compound & theory & remark & result \\
\hline
Rb3AuO (110) (Pm-3m)/BaSrTi2O6 (100) (I4mm) [perovskite (110)] & r2SCAN+rVV10 & - & work of separation 0.420 J/m²; shortest distance across 2.84 Å; interface dipole -2.34 eV \\
Hf3Te2 (001) (I4/mmm)/Ru (10-11) (P63/mmc) & r2SCAN+rVV10 & - & work of separation 1.70 J/m²; shortest distance across 2.56 Å; contact potential -0.948 eV \\
P63/mmc Ta2AlC(0001) on I4/m Ba2CaWO6(101) & r2SCAN+rVV10 & this method failed a lab check: work of separation & work of separation 1.33 J/m² \\
Na (100) (Im-3m)/WB2 (10-12) (P63/mmc) & r2SCAN+rVV10 & - & work of separation 1.45 J/m²; shortest distance across 2.54 Å; contact potential -2.05 eV \\